First-principles data

According to vdW-DF-cx, MgBe$_2$As$_2$ [P-3m1, #164] (remark: doubtful) has a shear modulus (Hill average) of 46.00 GPa, a Young's modulus (Hill average) of 122.4 GPa, an elastic constant C11 of 236.3 GPa, an elastic constant C12 of 83.94 GPa, an elastic constant C13 of 53.19 GPa and an elastic constant C33 of 232.5 GPa.